Calculated properties

PoBiBr [P3m1, no. 156] by HSE06+D3(BJ) (remark: doubtful: it includes the strain energy of another functional's geometry) -> formation energy from the elements -0.6 eV/atom
FeNb2S6 [C2/m], sheet, 1 layer by SOGGA (remark: doubtful: it includes the strain energy of another functional's geometry) -> formation energy from the elements -0.8 eV/atom